We ran rMS-RPBEl on MnPtRhSc in #216 and found that its formation energy is -0.8 eV atom⁻¹.